At the DFT-r2SCAN level, the (110) surface of zinc-blende GaP [F-43m] (7.7 Å film) shows an average nearest-neighbor distance of 2.330 Å, a geometric slab thickness excluding atomic radii of 6.194 Å and a shortest interatomic distance d$_{min}$ of 2.318 Å.

Experimentally, Cu2Sb (P4/nmm) has a = 3.99, c = 6.09 Å (Cu2Sb type) and a density of 8.339 g/cm³. At the DFT-PBE level, cuprostibite (dicopper antimonide) shows a unit-cell parameter a of 4.033 Å, a unit-cell edge length c of 6.153 Å, a density of 8.260 g/cm3, an average nearest-neighbor distance of 2.619 Å and a shortest interatomic distance d$_{min}$ of 2.593 Å.

At the PBE0 level, a neutral Se vacancy in Sn2SeTe [R-3m] (28-atom cell) shows a net spin magnetisation per cell of 0.000 μ_B and a maximum atom-resolved spin moment of 0.000 μ_B.

At the PBE+D3(BJ) level, SnGeSb$_{4}$Te$_{8}$ [Cm] shows an average interlayer spacing of 13.61 Å.

At the MACE-MPA-0+D3(BJ) (machine-learned potential) level, Al$_{2}$GaB$_{3}$N$_{3}$As$_{3}$ [P-62m] (remark: doubtful: it relaxed to a cell whose proportions differ from the given one's by over 8%) shows a highest Γ-point phonon frequency of the simulation cell of 824.4 1/cm and a mixing energy relative to GaBNAs and AlBNAs in the P-6m2 structure of -4.172 meV/atom.

At the PBE0@PBE level, a freestanding sheet of In$_{4}$Se$_{3}$S shows a calculated electronic band gap of 2.96 eV.

According to DFT-r2SCAN, a neutral P monovacancy (VP) in titanium monophosphide (TiP) [Fm-3m] (P-rich case, periodic cell with 32 atoms) has an energy of formation of 2.23 eV.

According to rev-vdW-DF2, a freestanding sheet of Sc$_{2}$Ge$_{2}$S$_{5}$ [P-3m1] (thickness of 2 layers) has a cleaving energy of 0.29 J/m2.

According to DFT-PBEsol, the (110) facet of HZO (HfZrO$_{4}$) [I4$_{1}$/a] (5.4 Å thin film) has a γ$_{surf}$ of 1.77 J/m2.

According to PBE+D3(BJ), a freestanding sheet of WMoS$_{4}$ [Pm] (1L) has a cleaving energy of 0.54 J/m2.

According to BLYP, MgCdZnO3 [P21/m] has a m$_{h}$* (harmonic average over directions) of 0.914 m_0.

According to HSE06@PBE, Mg5HgSTe2Se3 [Cm] has a calculated electronic band gap of 2.24 eV.